## Pb4S6SeSn3 in Cm, +1% uniaxial strain along [010]
hybrid DFT (HSE06) results
calculated Eg^dir: 0.461 eV
strain energy: 0.459 meV atom⁻¹
axial stress under uniaxial loading (tensile positive): 0.590 GPa

## Sn2SSe3 in Cm, on the lattice of Ge2SSe3
r2SCAN+rVV10 results
calculated Eg^dir: 1.823 eV